## Pt2B, (010) surface slab, approx. thickness 8 Å, Au instead of the outermost Pt
WC results
electronic density of states near the Fermi level (within about 0.2 eV): 0.334 states/eV per atom

## tetragonal BaCa2Mg (No. 123), (110) slab, 5.5 Å thin film
DFT (r2SCAN) results
electronic density of states near the Fermi level (within about 0.2 eV): 1.338 states/eV per atom

## tetragonal SrCuGaSi2 (No. 119), (100) slab, 6.4 Å thin film
r2SCAN+SOC results
electronic density of states near the Fermi level (within about 0.2 eV): 0.325 states/eV per atom

## rhombohedral LaYGeSe (No. 160), (11-20) slab, 6.3 Å thin film
DFT-LDA results
electronic density of states near the Fermi level (within about 0.2 eV): 0.879 states/eV per atom

## RuPt3, (110) surface slab, approximately 10 Å thick, {100} in cubic notation
DFT (PBEsol) results
electronic density of states near the Fermi level (within about 0.2 eV): 1.292 states/eV per atom

## Pt5Ag4 (I4/mmm), (110) surface, 12.0 Å film
DFT (PBEsol) results
electronic density of states near the Fermi level (within about 0.2 eV): 0.856 states/eV per atom

## tetragonal HfAgGe2 (No. 129), (101) slab, 3.6 Å thin film
DFT (PBEsol) results
electronic density of states near the Fermi level (within about 0.2 eV): 0.675 states/eV per atom

## cubic ScAuAgGa (No. 216), (110) slab, 4.6 Å thin film
DFT (r2SCAN) results
electronic density of states near the Fermi level (within about 0.2 eV): 0.474 states/eV per atom

## tetragonal Ta2WCu (No. 123), (110) slab, 6.9 Å thin film
HSE03 results
electronic density of states near the Fermi level (within about 0.2 eV): 0.674 states/eV per atom

## tetragonal Hf4Pd (No. 139)
DFT (r2SCAN) results
electronic density of states near the Fermi level (within about 0.2 eV): 0.896 states/eV per atom

## BaIrGe (P213), (001) surface, 6.7 Å film
vdW-DF2 results
electronic density of states near the Fermi level (within about 0.2 eV): 0.491 states/eV per atom

## NbNi8, (100) surface slab, t_film ≈ 11 Å, surface ∥ parent {110}_cubic, outermost Ni → Pd
DFT-LDA results
electronic density of states near the Fermi level (within about 0.2 eV): 1.443 states/eV per atom

## TiPd4 (I4/m)
DFT-LDA results
electronic density of states near the Fermi level (within about 0.2 eV): 0.994 states/eV per atom

## La3Zn2Al, (110) surface slab, approx. thickness 13 Å, Cd instead of the outermost Al
hybrid DFT (HSE06) results
electronic density of states near the Fermi level (within about 0.2 eV): 0.507 states/eV per atom

## monoclinic WSnS4 (No. 12), atomically thin sheet, layer number N = 1
SCAN+rVV10 results
electronic density of states near the Fermi level (within about 0.2 eV): 0.278 states/eV per atom

## AlB2-type vanadium diboride, (10-11) slab, 11.7 Å thin film
DFT (r2SCAN) results
electronic density of states near the Fermi level (within about 0.2 eV): 0.344 states/eV per atom

## tetragonal Mn2NiAl3 (No. 123)
WC results
electronic density of states near the Fermi level (within about 0.2 eV): 0.524 states/eV per atom
spin polarisation in the vicinity of the Fermi level: -20.11 %
maximum atom-resolved spin moment: 2.536 μB

## hexagonal Sc6MoAs2 (No. 189), (10-10) slab, 6.3 Å thin film
DFT (PBEsol) results
electronic density of states near the Fermi level (within about 0.2 eV): 0.931 states/eV per atom

## monoclinic BaPd2SnSb (No. 11), (010) slab, 4.7 Å thin film
HISS results
electronic density of states near the Fermi level (within about 0.2 eV): 0.585 states/eV per atom

## hexagonal Ti4C2GeSn (No. 187)
DFT (r2SCAN) results
electronic density of states near the Fermi level (within about 0.2 eV): 0.400 states/eV per atom

## W7Cr6 (R-3m), (10-11) surface, 8.2 Å film
DFT (r2SCAN) results
electronic density of states near the Fermi level (within about 0.2 eV): 0.983 states/eV per atom

## rhombohedral BaMg2Ag2Ga2 (No. 166), (10-11) slab, 11.6 Å thin film
BLYP results
remark: doubtful
electronic density of states near the Fermi level (within about 0.2 eV): 0.434 states/eV per atom

## tetragonal Pd3Sn (No. 139), (100) slab, 6.1 Å thin film
HSEsol results
electronic density of states near the Fermi level (within about 0.2 eV): 0.252 states/eV per atom

## cubic HfZrMoIr (No. 216), (110) slab, 4.6 Å thin film
r2SCAN+SOC results
electronic density of states near the Fermi level (within about 0.2 eV): 0.958 states/eV per atom